r2SCAN gives manganese silver iridium nitride (Mn₉AgIr₂N₃) (P3̄m1, no. 164) (remark: doubtful: it includes the strain energy of another functional's geometry) a mixing energy relative to Mn₃IrN and Mn₃AgN in the Pm3̄m structure of -10.29 meV/atom.
PBE predicts that the neutral point defect V_Ge (site 1 of 2) in GeSiO₄ (Cc, no. 9) (24-atom supercell) (remark: doubtful) has a largest local magnetic moment (spin contribution) of 0.569 Bohr magnetons.
LDA predicts that the (112̄0) surface of gallium aluminum arsenide (Ga₂Al₃As₅) (Cm, no. 8) (film thickness 8.0 Å) (remark: doubtful: it includes the strain energy of another functional's geometry) has a surface energy γ of 0.8 J m⁻².
r2SCAN+D3(BJ) predicts that alpha-PtO2 (P-3m1) has an electron effective mass of 0.88 m₀.
PBEsol gives intermetallic Sc₃Pb (I4/mmm, no. 139) a lattice constant a of 4.317 Å, a c of 9.771 Å, a D_calc of 6.239 g/cm³, a mean NN distance of 3.053 Å and a shortest nearest-neighbor distance of 3.053 Å.
LAK predicts that silver tetrafluoroaurate (I4/mcm, no. 140) (remark: doubtful: it includes the strain energy of another functional's geometry) has a ΔE_f of -1.5 eV per atom.
PBE gives zirconium tantalum carbide (ZrTaC₂) (R3̄m, no. 166) a near-Fermi-level density of states (DOS, window half-width ≈ 0.4 eV) of 0.280 states/eV per atom.
r2SCAN predicts that potassium iron arsenide (KFe₂As₂) (I4/mmm, no. 139) has a net magnetization of 0.5 μB/atom.
PET-OMat-S (machine-learned potential) predicts that Cd₄Hg₂SeS₅ (P3m1, no. 156) has a ΔE_f of -0.5 eV per atom.
PBE predicts that the GeSi₃C₄ (010) surface (Cm, no. 8) (film thickness 5.7 Å) has a surface energy γ of 1.0 J m⁻².
PET-OMat-S (machine-learned potential) gives Fe5Co4Pt (P4/mmm) a compression modulus of 181 GPa.
r2SCAN+D3(BJ) gives Pb substituting for Al in ScAlSe3 (P3m1) (1 in 7) a substitutional energy of 2.2 eV.
PBE predicts that the LiNO₂ (010) surface (Imm2, no. 44) (film thickness 12.9 Å) has a surface energy γ of 0.2 J m⁻².
r2SCAN predicts that Al₁₀Sb₅PAs₄ (P1, no. 1) has a hole effective mass (harmonic mean over directions) of 0.350 m₀.
PET-OMat-S (machine-learned potential) gives the neutral point defect V_As in Nb₂CAs MAX phase (P6₃/mmc, no. 194) (pure-element reservoirs, 32-atom supercell) a formation enthalpy of 1.8 eV.
PET-OMat-S (machine-learned potential) gives the intermetallic TiVFe₂ (110) surface (P4/mmm, no. 123) (film thickness 4.1 Å) a surface energy γ of 2.3 J m⁻².
PBEsol gives intermetallic FeCo (Pm3̄m, no. 221) a lattice constant a of 2.797 Å, a D_calc of 8.706 g/cm³, a mean NN distance of 2.423 Å and a shortest nearest-neighbor distance of 2.423 Å. Measurements on it find a = 2.85 Å (simple cubic) and a density of 8.2 g/cm³ (wairauite).
PBE+D3(BJ) predicts that a neutral Sn-on-Se antisite in SnSSe (Imma) (24-atom cell, from the pure elements) has a formation enthalpy of 0.7 eV.
PBE predicts that Si₆CSnGe₄ (Cm, no. 8) has a ΔE_f of 0.2 eV per atom.
PBE predicts that Ti substituting for Mn in L10 IrMn (P4/mmm) (1 in 16) has a near-Fermi-level density of states (DOS, window half-width ≈ 0.4 eV) of 1.044 states/eV per atom, a spin polarisation near the Fermi level of 2.84 %, a net spin magnetization integrated over the cell of 2.91 Bohr magnetons and a largest local magnetic moment (spin contribution) of 2.732 Bohr magnetons.
PBE predicts that the (110) surface of hafnium zirconium nitride (HfZrN₂) (P4/mmm, no. 123) (film thickness 9.0 Å) has a near-Fermi-level density of states (DOS, window half-width ≈ 0.2 eV) of 0.405 states/eV per atom.
PBE predicts that gallium aluminum phosphide (Ga₃Al₂P₅) (Cm, no. 8) has a lattice constant a of 6.743 Å, a b-axis lattice constant of 3.893 Å and a c of 16.05 Å.
r2SCAN gives the point defect O_N in lithium nitride hydride (C2/c, no. 15) (substituted fraction x = 1/4) a net spin magnetization integrated over the cell of 1 Bohr magnetons and a largest local magnetic moment (spin contribution) of 0.024 Bohr magnetons.
LDA gives the neutral point defect V_W in tungsten molybdenum carbide (WMoC₂) (Pmm2, no. 25) (pure-element reservoirs, 32-atom supercell) (remark: doubtful: it includes the strain energy of another functional's geometry) a formation enthalpy of 6.9 eV.